First-principles data

a-InGaZnO4 cooled at a rate of 270 × 10¹² K/s, O vacancy holding one H (charge 0; as H on metal; the missing O was bonded to 2 In, 1 Ga and 1 Zn; nearest metals Ga at 1.8 Å, Zn at 2.0 Å, In at 2.3 Å, In at 3.6 Å and In at 3.7 Å) by HSE06 on r2SCAN geometries (remark: not checked against measurements; a learned potential made the glass; this form is never the stable one in HSE06) => standard deviation σ of the entire In, Ga and H hyperfine pattern in ESR 680.9 mT, standard deviation σ of the entire In, Ga and H hyperfine pattern in ESR after removing the nucleus with the largest contribution 12.6 mT, normalized participation ratio of the spin density (~170-atom cell) 0.025
amorphous Ga-Zn mixed oxide with a molar Ga-to-Zn ratio of 1:5, O vacancy holding one H (charge 0; as H on metal; the missing O was bonded to 4 Zn; nearest metals Zn at 1.9 Å, Zn at 1.9 Å, Zn at 2.2 Å, Zn at 2.7 Å and Zn at 2.9 Å) by HSE06 on r2SCAN geometries (remark: not checked against measurements; a learned potential made the glass; it may ionize in a larger cell; this form is never the stable one in HSE06) => standard deviation σ of the entire In, Ga and H hyperfine pattern in ESR 2.7 mT, standard deviation σ of the entire In, Ga and H hyperfine pattern in ESR after removing the nucleus with the largest contribution 2.1 mT, normalized participation ratio of the spin density (~150-atom cell) 0.049
amorphous Ga-Zn oxide (Ga:Zn = 1:2), O vacancy with one H 2.9 Å away (charge 0; as H on metal; the missing O was bonded to 1 Ga and 3 Zn; the metals nearest to the vacant site are Zn at 1.7 Å, Zn at 1.9 Å, Ga at 3.4 Å, Zn at 3.4 Å and Ga at 3.6 Å) by HSE06 on r2SCAN geometries (remark: not checked against measurements; a learned potential made the glass; this form is never the stable one in HSE06) => standard deviation σ of the entire In, Ga and H hyperfine pattern in ESR 1.4 mT, standard deviation σ of the entire In, Ga and H hyperfine pattern in ESR after removing the nucleus with the largest contribution 1.1 mT, normalized participation ratio of the spin density (~160-atom cell) 0.039
amorphous In-Ga-Zn-O (In:Ga:Zn = 2:3:1), O vacancy holding one H (charge 0; as H on metal; the missing O was bonded to 2 In and 2 Ga; nearest metals Ga at 2.0 Å, Ga at 2.0 Å, In at 2.5 Å, In at 2.5 Å and In at 3.5 Å) by HSE06 on r2SCAN geometries (remark: not checked against measurements; a learned potential made the glass; this form is never the stable one in HSE06) => standard deviation σ of the entire In, Ga and H hyperfine pattern in ESR 129.8 mT, standard deviation σ of the entire In, Ga and H hyperfine pattern in ESR after removing the nucleus with the largest contribution 24.3 mT, normalized participation ratio of the spin density (~170-atom cell) 0.027
amorphous In-Ga mixed oxide with a molar In-to-Ga ratio of 1:5, O vacancy with one H 3.0 Å away (charge 0; as H on metal; the missing O was bonded to 3 Ga; the metals nearest to the vacant site are Ga at 1.6 Å, Ga at 1.8 Å, Ga at 2.2 Å, Ga at 3.5 Å and Ga at 3.5 Å) by HSE06 on r2SCAN geometries (remark: not checked against measurements; a learned potential made the glass; this form is never the stable one in HSE06) => standard deviation σ of the entire In, Ga and H hyperfine pattern in ESR 84.7 mT, standard deviation σ of the entire In, Ga and H hyperfine pattern in ESR after removing the nucleus with the largest contribution 16.4 mT, normalized participation ratio of the spin density (~180-atom cell) 0.032
amorphous-phase Ga2O3, O vacancy with one H 2.1 Å away (charge 0; as H on metal; the missing O was bonded to 3 Ga; the metals nearest to the vacant site are Ga at 1.1 Å, Ga at 1.8 Å, Ga at 3.0 Å, Ga at 3.5 Å and Ga at 3.7 Å) by r2SCAN (remark: not checked against measurements; a learned potential made the glass; this form is never the stable one in HSE06) => standard deviation σ of the entire In, Ga and H hyperfine pattern in ESR 40.1 mT, standard deviation σ of the entire In, Ga and H hyperfine pattern in ESR after removing the nucleus with the largest contribution 7.9 mT, normalized participation ratio of the spin density (~180-atom cell) 0.038